First-principles data

We ran rev-vdW-DF2 on the band of the bend of OH bonded to Si (the highest in wavenumber of 3 such; one mode per cell) at the reacting site before the step O-H* + O-Hf(OH)3* → (O)2Hf(OH)2* + H2O (earlier: HfCl4 binds at O-H and loses Cl as HCl, then H2O replaces the grafted group's Cl with OH, releasing HCl (three times)) on amorphous SiO2 surface with 4.1 OH groups per nm² (supercell cross-section 1.5 nm²) (remark: not checked against measurements; one small patch, and a learned potential made the glass) and found that its surface-normal component of the infrared intensity per cell is 0.1 km/mol.

We ran harmonic transition-state theory on rev-vdW-DF2 on the reaction CH3OH* → CH2OH* + H* on Si/Ti-terminated Ti5Si3(0001) (remark: this method missed its lab check on barriers; the program warned about an electronic state) and found that its lg(k_fwd/s⁻¹) at 200 °C is 6.6, its lg(k_fwd/s⁻¹) at 300 °C is 7.6, its lg(k_fwd/s⁻¹) at 400 °C is 8.2, its log10 of the backward rate constant in site⁻¹ s⁻¹ at 300 °C and unit coverages is -7.5 and its log10 of the reaction probability per gas-surface collision at 300 °C is -0.1.

We ran PBEsol ΔSCF on r2SCAN+rVV10 geometries on an F atom (bonded to C; F-C 1.36 Å; one of 4 alike) of intact adsorbed hexafluorobutadiene on bare monoclinic HfO2(-111) (coverage 0.76 per nm²) (remark: its lab check passed, but had no case like this; at best metastable, as a reacted form is lower) and found that its F 1s BE (vs. E_vac of the adsorbate-free surface, one-point calibration to experiment) is 692.05 eV.

When adsorbed AlCl on the Al/Cu-terminated (001) facet of the η2 phase of CuAl (lattice parameters a > c > b) is calculated with RPBE//rev-vdW-DF2 (remark: the same calculation in rev-vdW-DF2 missed its lab check on binding energies), the free energy of adsorption with harmonic vibrational contributions at 200 °C and 10 Pa is -0.22 eV, the free energy of adsorption with harmonic vibrational contributions at 300 °C and 10 Pa is 0.02 eV and the free energy of adsorption with harmonic vibrational contributions at 400 °C and 10 Pa is 0.26 eV.

We ran r²SCAN on an O atom (neighbours In at 2.19 Å (which has 5 O), In at 2.25 Å (5 O), In at 2.29 Å (5 O), In at 2.32 Å (6 O); 1.68 Å from the defect) at an O vacancy (charge +2; the missing O was bonded to 4 In; nearest metals In at 2.0 Å, In at 2.3 Å, In at 2.5 Å, In at 2.6 Å and In at 3.1 Å) in amorphous InGaZnO_x (In/Ga/Zn molar ratio 4/1/1) (remark: such values missed their lab check; a learned potential made the glass; includes a lasting rearrangement of the glass) and found that its ¹⁷O QCC (C_Q) is -0.98 MHz and its quadrupolar asymmetry is 0.62.

When an O atom (bonded to 4 Hf at 2.08 to 2.30 Å; 3.8 Å from the defect's centre; 4.1 Å into the monoclinic HfO2(010) from the electrode's outer plane) at interstitial N (1.2 Å outside the electrode's outer plane) in a stack of Pt(111)-electrode/monoclinic HfO2(010)/Pt(111)-electrode structure is calculated with PBEsol ΔSCF on r2SCAN geometries (remark: atoms' shifts narrowly missed their lab check; one small model of the interface; the oxide's binding energies are probably too high), the O 1s core-electron binding energy (CEBE) from the Fermi level, with one-line calibration to experiment is 530.57 eV.

When the wet-etch step in which HF2⁻, with NH4⁺ present, breaks the Si-Si bond of SiH(OH)-Si on an edge of a ten-atom silicon cluster terminated by H (cluster model of the (100) Si face), in aqueous solution (microsolvated by 3 additional H2O, c(preassociated etchant) = 1 mol/L, associative path) is calculated with r2SCAN-D4/SMD//B3LYP-D4 (remark: this method missed its lab check; the change with temperature is unreliable), the log10 of the reaction rate per bond in 1/s from the Eyring equation at 80 °C with the preassociated etchant complex at 1 M is 2.0.

We ran rev-vdW-DF2 on solid La(C5H4SiMe3)3 (C5H4SiMe3 has SMILES C[Si](C)(C)c1cc[cH-]c1) (molecular crystal, orthorhombic, Pbca, Z = 8) and found that its average La–C bond length is 2.829 Å, its shortest intermolecular C···H distance is 2.70 Å, its closest intermolecular H···H contact is 2.22 Å and its closest intermolecular C···C contact is 3.46 Å.

We ran ωB97X-D3(BJ) on the reactant complex of the gas-phase ligand exchange Ti(N(CH3)2)4 + Al(CH3)2Cl → Ti(N(CH3)2)3Cl + Al(N(CH3)2)(CH3)2 (singlet) and found that its r_Ti–N (bond cleaved in the reaction) is 2.11 Å, its Ti-N MBO (bond broken on reaction) is 0.55, its r_Al–Cl (bond cleaved in the reaction) is 2.20 Å, its Al-Cl MBO (bond broken on reaction) is 0.91, its r_Ti–Cl (bond formed during the reaction) is 3.52 Å and its titanium-chlorine bond order from Mayer analysis for the bond that the reaction forms is 0.12.

When an O atom (bonded to C and Al, and to Mg of the surface) of intact adsorbed AlMe2(OiPr) on bare MgO(100) (coverage 0.71 per nm²) is calculated with PBEsol ΔSCF on r2SCAN+rVV10 geometries (remark: its lab check passed, but had no case like this), the O 1s BE (vs. E_vac of the adsorbate-free surface, one-point calibration to experiment) is 535.75 eV and the E_B(O 1s) − E_B(substrate O 1s) is 1.71 eV.

When wurtzite AlN with Zn on 16.7% of the cation sites and Hf on 16.7% of the cation sites ((0001) film at -1% biaxial strain, one quasi-random Al32Zn8Hf8N48 cell, uniform polarization reversal through the layered hexagonal structure) is calculated with HSE06 on r2SCAN+rVV10 geometries (remark: not checked against measurements), the barrier height for polarization switching is 387.5 meV per formula unit.

We ran r2SCAN molecular dynamics on the recoil ejection of AlBr from the surface of initially bare Al(110), then modified (added Br: 4.4 per nm²) (kick along the outward normal to the group AlBr as a whole with ligands that it shared with its neighbours, which has 7 Al-Al and 1 Br-Al bonds to the surface and whose Al lies 2.40 Å below the highest atom, 0.90 nm² cell at 0 K, one trajectory after a recoil of 2.917 eV) and found that its normal kinetic energy of AlBr at 280.56 fs is 0.21 eV.

We ran transition-state theory on ωB97M(2)//PBE0-D3(BJ) on the gas-phase reaction Mo(Me-amd)3 + H2 → MoH(Me-amd)2 + HMe-amd (Me-amd: N,N'-dimethylacetamidinato) (remark: not checked against measurements; oxidative addition wasn't searched) and found that its log10 of the reaction frequency per molecule (s⁻¹) in 100 Pa of co-reactant at 200 °C is -13.7, its log10 of the reaction frequency per molecule (s⁻¹) in 100 Pa of co-reactant at 300 °C is -10.6 and its log10 of the reaction frequency per molecule (s⁻¹) in 100 Pa of co-reactant at 400 °C is -8.4.

We ran transition-state theory on rev-vdW-DF2//r2SCAN+rVV10 on the ligand transfer O* + SOBr2 → O-SOBr* + Br*, which hands Br to a top Mo atom (originally bonded to 6 O) on pristine α-MoO3(010) (1.29 nm^2 surface supercell) (remark: not checked against measurements; a higher saddle may lie on the way; a lower path may exist; the slab may be too thin) and found that its log10 of the rate of passing over the activation barrier in s⁻¹ per available site, gas reactant at 1 Torr, 150 °C is -16.6, its log10 of the rate of passing over the activation barrier in s⁻¹ per available site, gas reactant at 1 Torr, 250 °C is -13.4, its log10 of the rate of passing over the activation barrier in s⁻¹ per available site, gas reactant at 1 Torr, 350 °C is -11.3, its log10 of the unimolecular rate constant in s⁻¹ at 150 °C, adsorbed state to transition state is -7.0, its log10 of the unimolecular rate constant in s⁻¹ at 250 °C, adsorbed state to transition state is -3.4 and its log10 of the unimolecular rate constant in s⁻¹ at 350 °C, adsorbed state to transition state is -0.9.

We ran HISS on bismuth at the yttrium position in bixbyite Y2O3 (on Y bonded to 6 O at 2.28 Å on average, magnetization 0 μB per cell at charge -2 and 1 μB per cell at charge -3, not the lowest-energy form at charge -3) (remark: one charge is never the lowest (negative U); from an extrapolated curve; such values missed their lab check) and found that its relaxation energy in charge state -3, from the equilibrium geometry of charge state -2 is 1.33 eV and its S_HR in charge state -3, from the geometry of charge state -2 is 56.

When a C atom (in a molecule with no bond to the surface; bonded to H and 2 C; one of 6 alike) of intact adsorbed benzene on bare (111)-oriented copper surface (coverage = 1.14/nm2) is calculated with PBEsol ΔSCF on r2SCAN+rVV10 geometries (remark: not checked against measurements; a charge-transfer final state, so the main line may lie higher), the core-level C 1s binding-energy shift (relative to C bonded to H and 2 C in gaseous C6H6, after adding the adsorbate-free surface's work function) is -1.05 eV.

We ran RPBE on r2SCAN geometries on one impact of a neutral 15 eV Ar atom on Si0.5Ge0.5(100)-2×1 passivated with one chlorine atom per dimer atom (0° incidence, line of flight 0.53 Å from Cl located 2.0 Å above the top and 1.22 Å from Ge located at the top, surface temperature 0 K, at the frame of greatest force on the projectile) (remark: not checked against measurements; one trajectory, not a mean) and found that its E_pot relative to the resting slab plus the isolated projectile is 7.80 eV.

When a vacuum-separated Hf0.5Zr0.5O2 (001) slab containing 6 cation planes and constructed from the non-centrosymmetric orthorhombic structure (space group Pca2_1) (polar axis c, Hf and Zr in alternating planes, 1×2 cell, with 2 OH⁻ on the positive face and 2 H⁺ on the negative face, doped with 1 Ca for Hf and 1 O vacancy per 53 Å² cell, dopants in the outermost cation layer at the positive face) is calculated with r2SCAN on r2SCAN+rVV10 geometries (remark: not checked against measurements; includes a lasting rearrangement of the host), the E_sol(Ca) per Ca, rocksalt CaO absorbed, monoclinic HfO2 expelled is -0.592 eV per Ca.

We ran r²SCAN on a Ga atom (bonded to 4 O; 3.33 Å from the defect) at an O vacancy (charge +2; the missing O was bonded to 3 Ga; nearest metals Ga at 2.2 Å, Ga at 2.5 Å, Ga at 2.6 Å, Ga at 3.1 Å and Zn at 3.1 Å) in amorphous Ga-Zn oxide (Ga:Zn = 5:1) (remark: not checked against measurements; a learned potential made the glass; without the cell's charged background, about 0.2 eV higher per unit of positive charge; with the core hole its sign may differ) and found that its initial-state Ga 1s core-level binding energy shift relative to the Ga average in the defect-free film is 0.38 eV and its ΔE_B(Ga 1s, initial state) with respect to the same site in the defect-free cell is 0.23 eV.

When magnesium at the zirconium position next to an oxygen-site vacancy in monoclinic ZrO2 (charge +1, spin 1/2, on the O site with 3 Zr at a mean 2.09 Å, about C1 symmetry, nucleus: O with 3 Zr at 2.05 to 2.20 Å, 2.6 Å from the atom with the most spin) is calculated with r2SCAN on HSE06 geometries (remark: this charge is never the stable one; the sign means little, as η is near 1), the ¹⁷O quadrupolar coupling constant C_Q is -1.55 MHz.

We ran HSE06 (partly with r2SCAN force constants) + T-matrix and Boltzmann transport on In on C's site in 3C-SiC (F-43m) (charge +1, 2 unpaired electrons, no free-carrier scattering, 1e20 defects/cm³) (remark: the same calculation in r2SCAN missed its lab check on dopants that give free carriers; the defect's scattering is probably a little low; leaves out scattering by the defect's spin or reorientation; may not be converged in the phonon mesh; rough, as its electronic state depends on the k-points) and found that its κ_lat(200 K) is 171 W/(m K), its κ_lat(400 K) is 121 W/(m K) and its κ_lat(600 K) is 95.0 W/(m K).

We ran HSE06 on tetragonal (P42/nmc) Hf0.5Zr0.5O2 with Sr on 6.25% of the cation sites and Nb on 12.5% of the cation sites (stress-free, one quasi-random Hf13Zr13Nb4Sr2O64 cell) (remark: not checked against measurements; the tetragonal cell is distorted, and is tetragonal only on average) and found that its shortest cell edge in the pseudocubic setting is 5.087 Å, its middle pseudocubic lattice parameter is 5.112 Å and its longest pseudocubic lattice constant is 5.339 Å.

We ran r²SCAN on an O atom (bonded to 2 Ga and 1 Zn; 2.10 Å from the defect) at interstitial H (charge +1; as a hydroxyl; nearest metals Zn at 2.4 Å, Ga at 2.4 Å, Zn at 2.4 Å, Ga at 2.6 Å and Zn at 3.0 Å) in a-GaZnO (Ga:Zn = 1:1) (remark: not checked against measurements; a learned potential made the glass; without the cell's charged background, about 0.2 eV higher per unit of positive charge; with the core hole its sign may differ) and found that its initial-state O 1s core-level binding energy shift relative to the O average in the defect-free film is 0.15 eV and its ΔE_B(O 1s, initial state) with respect to the same site in the defect-free cell is 0.23 eV.

When polar o-phase ZrO2 (Pca2_1) doped with Mg on 3.12% of cation sites, with 1.56% of the O sites vacant for charge compensation and a further 3.12% vacant uncompensated (zero stress, one Zr31MgO61 SQS supercell, coherent switching path through the t-phase) is calculated with r2SCAN+rVV10 (remark: this method missed its lab check; real films switch at far lower fields), the theoretical intrinsic coercivity from the steepest slope of the polarization-reversal path, forward is 7.2 MV/cm and the E_c,int from the path's maximum slope, backward direction is 7.0 MV/cm.

We ran r2SCAN+rVV10 on a single Pt adatom on Si(100)-(2×1):Cl (1 Cl per Si dimer atom) (remark: this method missed its lab check on metal adatoms; one such structure, met by chance) and found that its adsorption energy from the isolated gas-phase atom, surface-incorporated or rearranged configuration is -5.421 eV.

When the decomposition of adsorbed SiCl2I to adsorbed SiCl2 and adsorbed I on silicon-terminated HfSi(210) (indexed with b < c < a) is calculated with RPBE//rev-vdW-DF2 (remark: not checked against measurements), the surface reaction energy ΔE, each adsorbate in its own cell is -0.14 eV.

We ran ωB97M-V/SMD//B3LYP-D4 on the aqueous cleavage of the Si-Si bond of Si(SiH3)(OH)2-SiH3 (a cluster model of silicon) by water (6 further explicit waters, in pure water, associative path) (remark: this method missed its lab check) and found that its Gibbs free energy barrier at 25 °C (largest rise from the reactants or any preceding minimum) is 83.0 kJ/mol and its log₁₀(k_TST/s⁻¹) per bond (pure H₂O, 25 °C) is -1.7.

We ran DD-RSH-CAM on arsenic at the bismuth position in BiSbTe3 (P2/m) (alloy with an ordered atomic arrangement) and found that its shortest As–Te separation, defect charge 0 is 2.74 Å and its Δr(As) from the lattice site, q = 0 is 0.03 Å.

We ran r2SCAN ΔSCF on HSE06 geometries on an O atom (bonded to 3 Al at 1.80 to 1.90 Å; 1.9 Å from the defect's centre; 3.8 Å into the amorphous Al2O3 from the interface) at an O vacancy (charge +2; 5.1 Å into the amorphous Al2O3 from the interface) in a stack of amorphous InGaZn4O7 capped with amorphous Al2O3 (remark: atoms' shifts narrowly missed their lab check; one small model of the interface; includes a wider rearrangement of the stack) and found that its O 1s binding energy shift relative to the average inside the defect-free amorphous Al2O3 is 2.02 eV.

We ran HSE06 on nitrogen on the oxygen site near the interface of a-HfO2 on a-InGa3Zn2O8 (6.4 Å deep in the a-InGa3Zn2O8 layer measured from interface 1, bonded to 2 Ga and 1 In) (remark: one site in one model) and found that its net spin magnetic moment in charge state +1 is 0.00 μ_B, its nearest-neighbor distance of the N atom, to O, charge state +1 is 1.493 Å and its IAO charge of the N atom, charge state +1 is -0.51 e.

We ran PBEsol ΔSCF on r2SCAN+rVV10 geometries on a surface Rh atom (bonded to H and 9 Rh; 0.1 Å above the adsorbate-free surface's top heavy atom; one of 2 alike) beside the adsorbed product of the step C5H5* → C5H4* + H* (earlier: Cp is adsorbed alone) on bare (111)-oriented rhodium surface (coverage = 1.01/nm2) (remark: its lab check passed, but had no case like this; the product may have lower forms) and found that its Rh 3d5/2 BE (vs. E_F, one-point calibration to experiment) is 306.78 eV and its E_B(Rh 3d5/2) − E_B(substrate Rh 3d5/2) is -0.44 eV.

We ran HSE06 (relaxed in HSE06) on interstitial molecular N2 in amorphous InGaZnO4 (mean of void-adjacent sites) (remark: a learned potential made the glass; not checked against measurements; a lower hop is often missed; one hop doesn't show how mobile it is) and found that its lowest single-hop migration barrier of N2 in charge state 0 is 1.67 eV.